Calculated properties

Compound & Symmetry & System & Functional & Result \\
\hline
CoCu₃(110) surface & Pmmm, orthorhombic & 4.1 Å film & BLYP & density of states within about 0.2 eV of the Fermi level 0.973 states/eV per atom; spin polarisation near the Fermi level -67.51 %; largest spin moment on one atom 1.694 μB \\
C1b MnPtSb(110) surface & - & 8.7 Å film & PBEsol & density of states within about 0.2 eV of the Fermi level 0.352 states/eV per atom; spin polarisation near the Fermi level 55.31 %; largest spin moment on one atom 3.912 μB \\
TiMo(001) surface & P2₁/m, monoclinic & 10.1 Å film & PBE & density of states within about 0.2 eV of the Fermi level 1.334 states/eV per atom \\
niobium diselenide & P6₃/mmc, hexagonal & atomically thin sheet, 5 layers & PBE+D3(BJ) & density of states within about 0.2 eV of the Fermi level 0.906 states/eV per atom \\